Calculated properties

compound, case, functional, remark, log10 of the ZPE-corrected forward rate constant in s⁻¹ at 125 °C, log10 of the ZPE-corrected forward rate constant in s⁻¹ at 400 °C, zero-point-corrected log10 of the reverse reaction rate in s⁻¹ at 125 °C, zero-point-corrected log10 of the reverse reaction rate in s⁻¹ at 400 °C
ordinary Si–O bond near the interface between the SiO2 film and Si0.75Ge0.25(001) strained to match Si, "0.8 Å into the amorphous SiO2 from interface 1, total charge 0, reaction: Si-O + HF → Si-F + H-O", HSE06 + transition-state theory with a kT/h prefactor, one path at one site in one model; not checked against measurements, -7.7, 1.0, 9.3, 11.0
a Si dangling bond (backed by two Si and one O) near the interface of SiO2 on Si(001), "1.2 Å into the Si from interface 1, total charge 0, reaction: Si-H + NH3 → Si-NH2 + H2", HSE06 + transition-state theory with a kT/h prefactor, one path at one site in one model; not checked against measurements, 4.4, 8.1, 1.8, 6.6
a regular Al-O bond near the interface of amorphous Al2O3 on SnO(001), "1.5 Å into the amorphous Al2O3 from interface 1, total charge 0, reaction: Al-O + H2 → Al-H + H-O", RPBE + transition-state theory with a kT/h prefactor, one path at one site in one model; not checked against measurements, 7.8, 10.1, 8.0, 10.2
"three-coordinated Si defect (2 × Si, 1 × O neighbors) near the interface of Si(001) with HfSiO4", "0.6 Å into the Si from interface 2, the lower (001) face of Si against HfSiO4, total charge 0, reaction: Si-Cl + H2O → Si-OH + HCl", r2SCAN + transition-state theory with a kT/h prefactor, "one path at one site in one model; more than one step, with one saddle converged; not checked against measurements", -5.3, 2.4, 10.9, 12.0